With PBEsol, we obtain for Ga2TaAsO8 [Cmmm, No. 65] (remark: doubtful) a direction-averaged optical dielectric constant of 5.124 and a zero-frequency electronic refractive index (directional average) of 2.264.

With PBEsol, we obtain for BaSr2Pb3SeS5 [Cm, No. 8] a direction-averaged optical dielectric constant of 7.702 and a zero-frequency electronic refractive index (directional average) of 2.775.

With PBEsol, we obtain for La2Al2Se3S [Pm, No. 6] (remark: doubtful) a direction-averaged optical dielectric constant of 14.05 and a zero-frequency electronic refractive index (directional average) of 3.749.

Calculations on the rubidium lead iridium hydride RbPbIrH6 [P3m1, No. 156] (lattice fixed to that of KPbIrH6) with LDA yield a direction-averaged optical dielectric constant of 5.746, a zero-frequency electronic refractive index (directional average) of 2.397 and a birefringence n_∥ − n_⊥ relative to the optic axis of -0.539.